Computed values

HSE06 on r2SCAN+rVV10 geometries predicts that the tetragonal polymorph of ZrO2 (P42/nmc) with titanium replacing 6.25% of the host cations (coherent with the (111) plane of the polar phase at +3% biaxial strain, in its own most stable orientation, one SQS supercell (Zr30Ti2O64)) (remark: the same calculation in r2SCAN+rVV10 missed its lab check; the polar phase is strongly distorted; the tetragonal cell is distorted, and is tetragonal only on average) has an energy difference from the polar Pca2_1 film, E − E_film(Pca2_1) of -4.8 meV per formula unit.

PBEsol predicts that ZrO2 in the tetragonal P42/nmc phase (pinned to the (001) surface mesh of the polar phase at -3% biaxial strain, own lowest-energy film orientation) (remark: the same calculation in r2SCAN+rVV10 missed its lab check) has an energy difference from the polar Pca2_1 film, E − E_film(Pca2_1) of -11.6 meV per formula unit.

LDA predicts that Mg:ZrO2 in the antipolar Pbca phase, 3.12 cation% Mg, with compensating V_O on 1.56% of O sites (coherent with the (111) plane of the polar phase at -2% biaxial strain, in its own most stable orientation, one SQS supercell (Zr31MgO63)) (remark: not checked against measurements) has an energy difference from the polar Pca2_1 film, E − E_film(Pca2_1) of -16.7 meV per formula unit.

LDA predicts that the tetragonal polymorph of Hf0.5Zr0.5O2 (P42/nmc) with germanium replacing 6.25% of the host cations (coherent with the (111) plane of the polar phase at -2% biaxial strain, in its own most stable orientation, one SQS supercell (Hf15Zr15Ge2O64)) (remark: the same calculation in r2SCAN+rVV10 missed its lab check; the tetragonal cell is distorted, and is tetragonal only on average) has an energy difference from the polar Pca2_1 film, E − E_film(Pca2_1) of -32.6 meV per formula unit.